tetragonal La$_{3}$V$_{2}$N$_{6}$ (space group #139), r2SCAN structure by GGA-PBEsol => G/A (ballistic) across (001) 0.0799 ×10¹⁵ S/m², G/A (ballistic) across (100) 0.301 ×10¹⁵ S/m², G/A (ballistic) across (110) 0.319 ×10¹⁵ S/m², G/A (ballistic) across (101) 0.296 ×10¹⁵ S/m², G/A (ballistic) across (111) 0.316 ×10¹⁵ S/m²
orthorhombic IrGa$_{2}$ (space group #63), r2SCAN structure, axes a < c < b by HSE => G/A (ballistic) across (001) 0.195 ×10¹⁵ S/m², G/A (ballistic) across (100) 0.586 ×10¹⁵ S/m², G/A (ballistic) across (010) 0.184 ×10¹⁵ S/m², G/A (ballistic) across (110) 0.564 ×10¹⁵ S/m², G/A (ballistic) across (101) 0.556 ×10¹⁵ S/m², G/A (ballistic) across (011) 0.183 ×10¹⁵ S/m²